First-principles data

Within RPBE at r²SCAN's lattice, B on Si's site next to Be on Si's site in 4H-SiC [P63mc] (4H polytype, charge -1, C1 symmetry) is found to have a bond length B-C (the shortest at the defect) of 1.610 Å and a mean distance from Be to 3 C neighbours (for the defect's Be) of 1.794 Å.